DFT results

orthorhombic ZnSnN2 (space group Pna21), Al on Sn's site by the study of a defect (r2SCAN, against HSE06's band edges) => defect formation energy at mid-gap under the most favorable growth conditions 1.35 eV
In18Mo2ReO36 (space group P-3) by r2SCAN meta-GGA (remark: the magnetic order is undecided) => magnetization M 0.0 μB per atom
RuCd8Ge7P16 (space group I-4) by r2SCANh => formation energy -0.2 eV per atom
Li3Mg5GeSb3 (space group R3m) by G0W0 with spin-orbit coupling => computed bandgap 1.4 eV
CdZn4Se5 (space group I-4m2) by r2SCAN meta-GGA => cell volume per atom 24 Å3/atom
SrCa3O4 (space group I4/mmm), (100) surface by r2SCAN meta-GGA => ionization potential 4.0 eV
BaMg2Ga2N4 (space group P4/m), (110) surface by r2SCAN meta-GGA => ionization potential 2.3 eV
LiBiGe3Te5 (space group R3m) by r2SCAN meta-GGA => formation energy -0.2 eV per atom
Rh13Pt3 (space group Amm2), (1 1 1)-oriented surface by r2SCAN meta-GGA => γ_surf 2.1 J/m²
Hg2ZnS3 (space group Cmc2_1), substitutional Cd on the Zn site (Cd_Zn) by the study of a defect in DD-RSH-CAM (with r2SCAN's lattice and size correction) => donor level below the CBM (DD-RSH-CAM) 1.54 eV, depth of the deepest CTL from the closest band edge (DD-RSH-CAM functional) 0.07 eV
Ca3Rh7B2 (space group R-3m) by r2SCAN meta-GGA => cell volume per atom 16 Å3/atom
Ni4Pt5 (space group C2/m), (3 1 0)-oriented surface by r2SCAN+rVV10 => electron work function 5.2 eV
Ca4Mn3O10 (space group Pbca) by r2SCAN+U => maximum local magnetic moment 2.53 μB, saturation magnetisation μ_0M_s 0.00 T, energy of the lowest non-ferromagnetic order relative to the ferromagnetic state -24 meV per magnetic atom
SmFe4Al8 (space group I4/mmm), (2 1 1)-oriented surface by r2SCAN meta-GGA => γ_surf 1.9 J/m²
wurtzite-derived Mg2SbN3 (space group Cmc2_1), (0 0 1)-oriented surface by r2SCAN+rVV10 (remark: may be polar) => γ_surf 1.8 J/m²
WMo7 (space group P4/mmm) by r2SCAN meta-GGA => compression modulus 279 GPa
Cs7KPd4I24 (space group I-42m) by HSEsol => magnetization M 0.0 μB per atom
TiCu3 (space group P4/nmm) by r2SCAN meta-GGA => computed bandgap 0.0 eV
Sc3MoN4 (space group P2/c), B in an interstitial position (B_i) by r2SCAN meta-GGA => ΔV_rel(B_i) 8.8 Å³, change in total cell magnetisation on addition of one boron atom 0.86 μB
Cu3SiS4 (space group I-42m) by r2SCAN meta-GGA => magnetization M 0.0 μB per atom
LaAg3S3 (space group R-3) by r2SCAN meta-GGA => lowest antisite pair formation energy 1.54 eV
ThPd2Si2 (space group I4/mmm), (1 1 4)-oriented surface by r2SCAN meta-GGA => γ_surf 1.6 J/m²
ScGaN2 (space group Pna2_1) by derived from a search for surface states (r2SCAN) (remark: may differ on a face or cut of like energy) => bulk bandgap retention at the surface with a semilocal functional 68 %
Ca35TaN12Te18 (space group P1), (1-11) surface by r2SCAN+rVV10 => γ_surf 0.8 J/m²
La2Zn2O5 (space group C2/c) by r2SCAN meta-GGA => surface energy weighted by Wulff facet area fractions 0.91 J/m², surface area fraction of the dominant form on the equilibrium crystal shape 29 %, flatness of the equilibrium crystal habit 1.01, elongation of the crystal's equilibrium form 1.14, sphericity Ψ of the equilibrium particle shape 0.93, formation energy at a particle size of 5 nm -2.582 eV per atom
Ag2InTe3 (space group C2/m) by r2SCAN+rVV10 => magnetization M 0.0 μB per atom
Nd5Ta2O12 (space group C2/m), (001) surface by r2SCAN meta-GGA => γ_surf 1.1 J/m²
ZnTiNb2O8 (space group P2) by HSE06 hybrid DFT => computed bandgap 4.2 eV
BaInSb (space group P4/nmm) by r2SCAN+rVV10 => magnetization M 0.0 μB per atom
TiAl3-type Pd3In (space group I4/mmm), (1 1 2)-oriented surface by r2SCAN meta-GGA => r2SCAN E_ads(H2O, molecular) -0.37 eV
Ca2Pt2Zn (space group Immm) by r2SCAN meta-GGA => cell volume per atom 21 Å3/atom
K2(NO2)(NO3) (space group P1) by r2SCAN+rVV10 => volumetric mass density 2.24 g/cm³, energy relative to the most stable decomposition products 26 meV atom⁻¹, cohesive energy (E_coh) 3.91 eV per atom